{"formula": "bare Al(111)", "case": "surface Al atom (bonded to 7 Al, and to N of the adsorbate; level with the adsorbate-free surface's top heavy atom) beside the adsorbed product of the step N2H4 → NHNH2* + H* (N2H4 dissociates at a bond to H), coverage 0.91 per nm²", "xc": "r2SCAN on r2SCAN+rVV10 geometries", "remark": "the product may have lower forms", "Bader effective charge of aluminum in the ground state [e]": 0.31, "final-state partial charge on Al from Bader analysis, including the charge of the core hole [e]": -1.08}
{"formula": "Al2O3(0001) (α phase, clean surface)", "case": "surface Al atom (bonded to 3 O, and to F of the adsorbate; 0.4 Å above the adsorbate-free surface's top heavy atom) beside intact adsorbed SiF2, coverage = 0.73/nm2", "xc": "r2SCAN on r2SCAN+rVV10 geometries", "remark": "partly dissociated, with a bond stretched by over 18%; at best metastable, as a reacted form is lower", "Bader effective charge of aluminum in the ground state [e]": 2.48, "final-state partial charge on Al from Bader analysis, including the charge of the core hole [e]": 2.97}